Calculated properties

At the HSE level, Sr2Ir4InGe3 [P-4m2] (on the lattice of Ca2Ir4InGe3) shows an average DOS within approximately ±0.2 eV of the Fermi level of 0.346 states/eV per atom. Measurements on VC (Fm-3m) find a shear modulus of 159 GPa and a Young's modulus of 434 GPa (ceramic, 298 K, self-bonded sintered compact). At the GGA-PBEsol level, VC [P-6m2, #187] shows an average DOS within approximately ±0.2 eV of the Fermi level of 0.854 states/eV per atom, an average Fermi velocity of 2.611 10⁵ m/s, a spin polarisation in the vicinity of the Fermi level of -12.57 %, a G_VRH of 150.8 GPa, a modulus of elasticity (Hill average) of 385.6 GPa and a c11 of 476.9 GPa.